Computed values

## MgNaHSe (space group No. 166)
r2SCAN results
E_f: -0.9 eV/atom

## AuZr₂B₂ (space group No. 65)
r2SCAN results
E_f: -0.8 eV/atom

## CrMnS₄ (space group No. 10)
r2SCAN+rVV10 results
E_f: -0.8 eV/atom

## HgCeKCl₆ (space group No. 163)
r2SCAN+rVV10 results
E_f: -2.0 eV/atom